Relaxed structures from a DFT study of Ge on La's site next to a vacancy of La in La2O3 (P-3m1)

They can include metastable forms, forms that only their symmetry keeps from distorting, and reference structures, such as a clean host or a free molecule. Many lattices were held, and may come from another functional. Learned potentials proposed many of the starting structures, and made any amorphous part.

A supercell with the defect (1 Ge, 46 La and 72 O atoms, charge -2), relaxed in r2SCAN:
119
Lattice="0 13.6321 0 11.8057 -6.816 0 0 -6.816 -12.254" pbc="T T T"
O 4.277 -6.962 -12.205
O 7.845 -6.793 -12.243
O 9.881 -3.457 -12.241
O 0.009 0.026 -12.233
O 2.079 -3.028 -12.135
O 11.579 -0.319 -12.071
La 0.034 -4.57 -10.89
La 9.872 -7.958 -10.768
La 3.914 -4.528 -10.811
La 5.904 -1.106 -10.753
La 7.935 2.242 -10.783
La 3.96 2.309 -10.758
La 1.899 5.685 -10.779
La 5.916 -7.939 -10.745
La 7.877 -4.603 -10.714
La 11.764 -4.554 -10.703
La 9.842 -1.163 -10.708
La 1.972 -1.109 -10.748
O 7.928 -9.137 -10.156
O 1.984 -5.68 -10.189
O 11.792 -9.119 -10.125
O 5.891 -5.635 -10.058
O 3.992 -2.264 -10.073
O 7.803 -2.337 -10.126
O 1.972 1.239 -10.09
O 5.931 1.166 -10.145
O 9.865 1.152 -10.09
O 3.905 4.549 -10.101
O 9.841 -5.699 -10.041
O 0.004 4.468 -9.969
O 0.03 -4.603 -8.364
O 9.81 -7.958 -8.347
O 5.97 -7.932 -8.302
O 7.87 -4.592 -8.279
O 3.91 -4.541 -8.324
O 1.988 -1.092 -8.305
O 5.893 -1.082 -8.333
O 9.829 -1.123 -8.261
O 3.964 2.263 -8.34
O 7.899 2.268 -8.322
O 1.923 5.724 -8.336
O 11.788 -4.581 -8.207
La 11.797 -9.115 -7.696
La 3.95 -2.263 -7.678
La 5.927 1.158 -7.662
La 7.896 4.536 -7.656
La 3.925 4.583 -7.686
La 1.962 7.95 -7.666
La 5.882 -5.672 -7.635
La 7.858 -2.298 -7.629
La 9.881 1.144 -7.65
La 1.982 1.181 -7.631
La 9.848 -5.711 -7.534
La 0.001 4.513 -7.55
O 2.261 3.583 -6.28
O 11.744 -7.209 -6.22
O 9.547 -3.261 -6.209
O 7.927 -6.844 -6.109
O 1.951 -3.386 -6.129
O 5.801 -3.321 -6.141
O 3.904 0.065 -6.145
O 7.725 0.054 -6.067
O 5.903 3.396 -6.127
O 9.885 3.352 -6.136
O 0.021 6.813 -6.126
O 3.988 6.815 -6.144
La 1.879 -1.11 -4.769
La 3.875 2.327 -4.748
La 9.885 -7.937 -4.597
La 3.937 -4.483 -4.602
La 7.98 -4.545 -4.572
La 9.875 -1.223 -4.579
La 5.882 -1.103 -4.62
La 7.836 2.236 -4.593
La 11.799 2.265 -4.595
La 1.96 5.644 -4.613
La 5.914 5.689 -4.597
O 1.888 1.178 -4.103
O 7.86 4.52 -3.952
O 1.988 7.969 -3.971
O 5.917 7.985 -3.963
O 7.847 -2.266 -3.903
O 3.829 -2.191 -3.921
O 9.827 1.1 -3.948
O 5.783 1.21 -3.901
O 3.968 4.488 -3.877
O 0.029 4.65 -3.882
O 0.091 11.357 -3.852
O 9.759 -5.767 -3.85
Ge 1.9 1.171 -2.319
O 5.914 -1.125 -2.225
O 11.801 2.259 -2.16
O 9.826 5.608 -2.155
O 1.994 5.728 -2.182
O 3.937 9.148 -2.166
O 7.903 -4.543 -2.096
O 9.857 -1.18 -2.092
O 3.455 2.042 -2.063
O 7.844 2.242 -2.15
O 5.905 5.701 -2.15
O 1.946 -0.606 -2.049
O 0.48 1.975 -1.648
La 0.082 4.477 -1.571
La 9.909 -5.739 -1.55
La 7.858 -2.272 -1.497
La 3.929 -2.157 -1.488
La 5.81 1.115 -1.488
La 9.838 1.117 -1.51
La 3.886 4.536 -1.465
La 7.851 4.523 -1.514
La 1.976 7.978 -1.525
La 5.902 7.982 -1.521
La 0.001 11.39 -1.453
O 9.959 -3.513 -0.076
O 5.853 -3.351 -0.056
O 5.75 3.332 -0.138
O 1.957 10.388 -0.109
O 3.937 6.832 -0.022
O 7.899 6.8 -0.002
